Q: What does HSE give for Cu₂InSn (Pmc2₁)?
A: The enthalpy of formation is 0.01 eV/atom.

Q: What does r²SCAN give for the (100) surface plane of WCo₃ (I4/mmm) (3.6 Å thick film) (remark: doubtful)?
A: The E_surf is 2.86 J m-2.

Task: estimate the SevenNet-l3i5 (machine-learned potential) result for Mg4NiCu2 (R-3m).
Answer: single-crystal elastic constant C44 19.28 GPa, Poisson's ratio from the Hill-averaged bulk and shear moduli 0.356, polycrystalline longitudinal sound velocity 4.699 km s⁻¹, speed of sound (shear waves, polycrystal) 2.222 km s⁻¹ and ΘD (elastic) 288.9 K

Q: What does PBEsol+DMFT give for the (110) surface plane of Sc₃RhGa₂ (P4/mmm) (7.0 Å thick film)?
A: The largest long-lived d-shell local moment in the paramagnetic state is 0.034 μB, the largest instantaneous d-shell moment m_inst is 1.220 μB and the mass enhancement factor is 1.007.

Task: estimate the SOGGA result for a neutral vacancy on the strontium sublattice (V_Sr) (8-fold site) in Sr₃IrO₆ (P2₁/c) (supercell size: 40 atoms, reference: pure elements) (remark: not the ground state; doubtful: it includes the strain energy of another functional's geometry).
Answer: E_f 6.56 eV

Q: What does HSE give for the (001) surface plane of Ta₅Sb₄ (I4/m) (7.0 Å thick film)?
A: The density of states N(E) averaged over approximately EF ± 0.2 eV is 0.592 states/eV per atom.

Task: estimate the r²SCAN result for magnesium at the molybdenum position (Mg_Mo) (site 1 of 2) in alpha-NiMoO₄ (C2/m) (substitution level 1/4).
Answer: cell parameter a 9.230 angstrom, unit-cell edge length b 8.734 angstrom, c 7.658 angstrom, average distance from the impurity site to the 4 nearest atoms 2.009 angstrom and ΔV_atom/V_atom -3.085 %

Q: What does HSE give for Y₃Te₂S₂ (C2/m)?
A: The density of states N(E) averaged over approximately EF ± 0.2 eV is 0.229 states/eV per atom.

Task: estimate the MS1 result for a neutral ruthenium-on-titanium antisite (Ru_Ti) in Ti₂Ru₃IrAl₂ (P4/mmm) (supercell size: 32 atoms, reference: pure elements) (remark: doubtful: it includes the strain energy of another functional's geometry).
Answer: E_f 2.80 eV

Q: What does r²SCAN give for Ti₂TaNbC₄ (Pmmm)?
A: The density of states N(E) averaged over approximately EF ± 0.4 eV is 0.263 states/eV per atom.

Task: estimate the HSE result for AgZnAlSe₃ (P1).
Answer: volume 24.3 Å3/atom

Q: What does GGA-PBEsol give for Zr₂CuAu₃ (P4mm)?
A: The volume is 17.5 Å3/atom.

Task: estimate the r²SCAN result for NbWMoCu (F4̄3m).
Answer: cell parameter a 6.284 angstrom

Q: What does MS-PBEl give for Ag2Ta2Se5S (Cm) (remark: doubtful: it includes the strain energy of another functional's geometry)?
A: The enthalpy of formation is -0.47 eV/atom.

Q: What does HSE give for a (112̄0)-oriented film of LiZrSe₂ (t ≈ 11 Å, outermost Se atoms replaced with S)?
A: The density of states N(E) averaged over approximately EF ± 0.2 eV is 0.241 states/eV per atom.

Q: What does GGA-PBEsol give for the (11-20) surface of AuCuGa2O4 (P-6m2) (7.5 Å film)?
A: The E_surf is 1.10 J m-2.